AlCuHf2 (space group P3m1) by PBE -> basal-plane ρλ 13.38 10⁻¹⁶ Ω m², ρλ figure of merit for c-axis transport 26.20 10⁻¹⁶ Ω m²
nickeline (AsNi) by PBEsol -> basal-plane ρλ 8.229 10⁻¹⁶ Ω m², ρλ figure of merit for c-axis transport 7.660 10⁻¹⁶ Ω m²
Mo2Ta (space group I4/mmm) by PBEsol -> basal-plane ρλ 8.279 10⁻¹⁶ Ω m², ρλ figure of merit for c-axis transport 9.605 10⁻¹⁶ Ω m²
RhSn (space group P63/mmc) by PBEsol -> basal-plane ρλ 9.157 10⁻¹⁶ Ω m², ρλ figure of merit for c-axis transport 22.53 10⁻¹⁶ Ω m²
TiNbC2 (space group R-3m) by PBEsol -> basal-plane ρλ 10.08 10⁻¹⁶ Ω m², ρλ figure of merit for c-axis transport 9.801 10⁻¹⁶ Ω m²
1T-PdTe2 by PBE -> basal-plane ρλ 13.02 10⁻¹⁶ Ω m², ρλ figure of merit for c-axis transport 15.71 10⁻¹⁶ Ω m²
alpha-Zr by PBE -> basal-plane ρλ 15.08 10⁻¹⁶ Ω m², ρλ figure of merit for c-axis transport 9.569 10⁻¹⁶ Ω m²
PtNiGe (space group I-4m2) by PBEsol -> basal-plane ρλ 16.20 10⁻¹⁶ Ω m², ρλ figure of merit for c-axis transport 6.224 10⁻¹⁶ Ω m²
anti-NiAs-type NNb, at 10 GPa by PBE -> basal-plane ρλ 24.60 10⁻¹⁶ Ω m², ρλ figure of merit for c-axis transport 16.53 10⁻¹⁶ Ω m²
PtSnO2 (space group R-3m) by PBEsol -> basal-plane ρλ 10.42 10⁻¹⁶ Ω m², ρλ figure of merit for c-axis transport 42.80 10⁻¹⁶ Ω m²
Ag2Sc (space group I4/mmm) by PBEsol -> basal-plane ρλ 15.63 10⁻¹⁶ Ω m², ρλ figure of merit for c-axis transport 16.55 10⁻¹⁶ Ω m²
AlN2Ti (space group P-4m2) by PBE -> basal-plane ρλ 9.676 10⁻¹⁶ Ω m², ρλ figure of merit for c-axis transport 24.62 10⁻¹⁶ Ω m²
delta-AuSn (space group P63/mmc) by PBEsol -> basal-plane ρλ 10.43 10⁻¹⁶ Ω m², ρλ figure of merit for c-axis transport 12.01 10⁻¹⁶ Ω m²
L11 CuPt (space group R-3m) by LDA -> basal-plane ρλ 6.547 10⁻¹⁶ Ω m², ρλ figure of merit for c-axis transport 14.22 10⁻¹⁶ Ω m²
Al3Cu (space group I4/mmm) by PBEsol -> basal-plane ρλ 5.946 10⁻¹⁶ Ω m², ρλ figure of merit for c-axis transport 6.774 10⁻¹⁶ Ω m²
Ga3Nb (space group I4/mmm) by PBEsol -> basal-plane ρλ 51.22 10⁻¹⁶ Ω m², ρλ figure of merit for c-axis transport 35.49 10⁻¹⁶ Ω m²
AgZr2 (space group I4/mmm), at 3 GPa by PBEsol -> basal-plane ρλ 13.53 10⁻¹⁶ Ω m², ρλ figure of merit for c-axis transport 11.85 10⁻¹⁶ Ω m²
HgIn (space group R-3m) by PBE -> basal-plane ρλ 10.01 10⁻¹⁶ Ω m², ρλ figure of merit for c-axis transport 8.397 10⁻¹⁶ Ω m²